{"formula": "ordered ZnAl0.5In1.5SiN4", "sg": "C2, No. 5", "xc": "LDA", "remark": "doubtful: it includes the strain energy of another functional's geometry", "enthalpy of mixing ΔH_mix from the I-42m end members ZnAl2SiN4 and ZnIn2SiN4 [meV per atom]": 12.97}